Simulation summary

Calculations on COSe [R3m] (on the lattice of COS) with HSE06+D3 yield a bulk modulus of 9 GPa.
With PET-OMAD-S (machine-learned potential), we obtain for Sr3Au2Sn3Pb [P-1, no. 2] (ordered, space group P1, 0% unlike pairs) a bulk modulus of 45 GPa.
With vdW-DF-C09, we obtain for LiNbRhTl [F-43m, no. 216] a bulk modulus of 145 GPa.
Calculations on FeCo2Al [P4/mmm, no. 123] with MACE-MPA-0 (machine-learned potential) yield a bulk modulus of 190 GPa.
With PBEsol, we obtain for Ba2AuO2I [R-3m, no. 166] a bulk modulus of 43 GPa.
With HISS, we obtain for TiAg2Al [Fm-3m, no. 225] (cell parameters taken from TiCu2Al) a bulk modulus of 302 GPa.
Calculations on CoPt2AgAl4 [Pmmm, no. 47] with MACE-MPA-0 (machine-learned potential) yield a bulk modulus of 168 GPa.
With r2SCAN, we obtain for FeIn5 [I4/mcm, no. 140] a bulk modulus of 50 GPa.
With PET-OMAD-S (machine-learned potential), we obtain for CuPdAu7 [P-31c, no. 163] a bulk modulus of 166 GPa.
With r2SCAN, we obtain for CaAgSn2 [P4/nmm, no. 129] (cell parameters taken from CaAgBi2) a bulk modulus of 27 GPa.
With PET-OMAD-S (machine-learned potential), we obtain for GeSnSTe [P21/m, no. 11] a bulk modulus of 43 GPa.
With MACE-MPA-0 (machine-learned potential), we obtain for Cu3BiS4 [P-43m, no. 215] a bulk modulus of 59 GPa.